compound & symmetry & case & functional & work function [eV] & experiment \\
\hline
fcc Co & - & (2 1 1) surface & r²SCAN & 4.6 & Co (fcc, Fm-3m): work function = 5 eV \\
HfCo2Al5 & I4/mmm, No. 139 & (1 0 1) surface & r²SCAN & 4.5 & - \\